According to r2SCAN+rVV10, wurtzite AlN with B on 4.17% of the cation sites and La on 4.17% of the cation sites (stress-free, one quasi-random Al44B2La2N48 cell) has a piezoelectrically stiffened longitudinal sound velocity along the c axis of 10.51 km/s. According to r²SCAN, wurtzite GaN with Zn on 4.17% of the cation sites and Ti on 4.17% of the cation sites (stress-free, one quasi-random Ga44Zn2Ti2N48 cell) (remark: not checked against measurements) has a piezoelectrically stiffened longitudinal sound velocity along the c axis of 8.01 km/s.